{"compound": "TaNbMoCr", "space_group": "F-43m", "system": "(110) surface, 4.4 Å film", "method": "DFT (r2SCAN)", "average nearest-neighbor distance ⟨dNN⟩ [Å]": 2.531, "vertical distance between the film's topmost and bottommost nuclei [Å]": 2.252, "shortest interatomic contact [Å]": 2.494}
{"compound": "AgF2H", "space_group": "R-3m, no. 166", "system": "(11-20) surface, 3.7 Å film", "method": "DFT (r2SCAN)", "electron affinity (EA) [eV]": 3.65}
{"compound": "Sc3Zn2Ga", "space_group": "P4/mmm", "method": "hybrid DFT (HSE06)", "remark": "doubtful: it includes the strain energy of another functional's geometry", "formation enthalpy [eV per atom]": -0.50}
{"compound": "palladium zinc boride Pd6Zn2B", "space_group": "Fm-3m, no. 225", "method": "DFT (PBEsol)", "lowest Γ-point phonon frequency excluding acoustic modes (imaginary reported as negative) [1/cm]": -48.75}
{"compound": "platinum tantalum sulfide PtTa2S6", "space_group": "C2/m, no. 12", "system": "point defect As_S (site 1 of 3), 1 in 18", "method": "PET-OMAD-S (machine-learned potential)", "remark": "doubtful: it includes the strain energy of another functional's geometry", "substitutional energy [eV]": 1.60}
{"compound": "Ba2N", "space_group": "R-3m", "system": "(10-11) surface, 10.1 Å film", "method": "DFT (PBEsol)", "DOS near EF (about ±0.2 eV) [states/eV per atom]": 0.550}
{"compound": "SnGe2SSe2", "space_group": "P3m1, no. 156", "system": "neutral point defect Se_Sn (next to 3 S and 3 Se), 36-atom cell, from the pure elements", "method": "DFT (r2SCAN)", "formation energy E_f [eV]": 0.65}
{"compound": "rhodium platinum germanide RhPtGe", "space_group": "F-43m, no. 216", "system": "neutral point defect Pt_Rh, 24-atom cell", "method": "PBEsol+DMFT", "largest local d moment surviving at long times in the paramagnet [μ_B]": 0.051, "largest instantaneous d-shell moment m_inst [μ_B]": 1.173}
{"compound": "MnCr2TaO8", "system": "(010) film, about 10 Å thick (on the ordered crystal's own axes), with S for the outermost O", "method": "DFT (r2SCAN)", "remark": "doubtful: the cells may differ in a second way, such as a distortion that only some of them made, so their differences needn't come from the stated change", "DOS near EF (about ±0.2 eV) [states/eV per atom]": 0.284, "degree of spin polarisation around EF [%]": 97.10, "highest spin magnetic moment among all atomic sites [μ_B]": 3.873}
{"compound": "Co-Pd-Ni compound Co5PdNi6", "space_group": "Cmmm, no. 65", "system": "(010) surface, 15.7 Å film", "method": "DFT (PBEsol)", "γ_surf [J m⁻²]": 2.92}
{"compound": "Ti-Mn-Rh compound TiMnRh2", "space_group": "P4/mmm, no. 123", "system": "neutral point defect Mn_Rh, 32-atom cell, from the pure elements", "method": "MACE-MPA-0 (machine-learned potential)", "formation energy E_f [eV]": 1.15}
{"compound": "CrB-type YGe", "system": "(110) surface, 15.8 Å film", "method": "optB88-vdW", "remark": "doubtful: it includes the strain energy of another functional's geometry", "γ_surf [J m⁻²]": 1.64}
{"compound": "GeSi2N4", "space_group": "P21/m", "system": "Ga substituting for Si (site 2 of 2), 25% Ga", "method": "LAK", "computed maximum gap around the Fermi energy [eV]": 3.674, "computed energy separation between the highest filled and lowest empty states [eV]": 0.000}
{"compound": "Mg2NF", "space_group": "I41/amd, no. 141", "system": "(001) surface, 5.0 Å film", "method": "hybrid DFT (HSE06)", "computed E_gap [eV]": 2.46}
{"compound": "Hf2FeSi2", "space_group": "C2/m", "method": "DFT (PBEsol)", "DOS near EF (about ±0.4 eV) [states/eV per atom]": 0.565}
{"compound": "Ga2NP", "space_group": "Pmc21, no. 26", "system": "(110) surface, 12.1 Å film", "method": "r²SCAN+D3(BJ)-ATM", "electron affinity (EA) [eV]": 3.96}
{"compound": "antimony oxysulfide", "space_group": "Cmc21, no. 36", "system": "(100) surface, 7.7 Å film", "method": "rSCAN", "remark": "doubtful: the cells may differ in a second way, such as a distortion that only some of them made, so their differences needn't come from the stated change", "ionization potential (IP) [eV]": 5.45}
{"compound": "Al6BP7", "space_group": "R3m, no. 160", "system": "neutral point defect P_i, 42-atom cell", "method": "hybrid DFT (HSE06)", "computed maximum gap around the Fermi energy [eV]": 0.500, "computed energy separation between the highest filled and lowest empty states [eV]": 0.000}
{"compound": "Co-Cu-Al compound Co2CuAl3", "space_group": "P4/mmm, no. 123", "system": "(101) surface, 13.4 Å film", "method": "BLYP", "computed E_gap [eV]": 0.00}
{"compound": "HT-TiPtGe", "space_group": "Pnma, no. 62", "method": "DFT (r2SCAN)", "average volume per atom [Å³ per atom]": 15.6}
{"compound": "titanium zinc nitride Ti3ZnN", "space_group": "P63/mmc, no. 194", "method": "PET-OMAD-S (machine-learned potential)", "elastic modulus C44 [GPa]": 44.62, "Poisson's ratio νH in the Hill approximation": 0.287, "longitudinal sound velocity vl (polycrystalline) [km s⁻¹]": 6.374, "transverse elastic wave velocity in the polycrystal [km s⁻¹]": 3.481, "θD^el [K]": 487.3}
{"compound": "Sn6GeO8", "space_group": "P63mc", "system": "neutral O vacancy (site 4 of 4), 30-atom cell, from the pure elements", "method": "DFT (r2SCAN)", "formation energy E_f [eV]": 3.68}
{"compound": "Mn-Ru-Ir compound MnRuIr4", "space_group": "P2/m, no. 10", "method": "PET-OMat-S (machine-learned potential)", "isotropic shear modulus μ (Hill approximation) [GPa]": 170.1, "Hill-averaged Young's modulus [GPa]": 407.3, "highest zone-center phonon frequency of the computed cell [1/cm]": 244.9, "alloy formation enthalpy from the P2/m parent compounds MnIr5 and MnRu5 [meV per atom]": -10.53, "Poisson's ratio νH in the Hill approximation": 0.197, "longitudinal sound velocity vl (polycrystalline) [km s⁻¹]": 4.975}
{"compound": "Hf9Zr3N5F", "space_group": "P-1", "system": "close pair", "method": "PET-OMat-S (machine-learned potential)", "pair interaction energy (negative = attractive) [eV]": -0.123}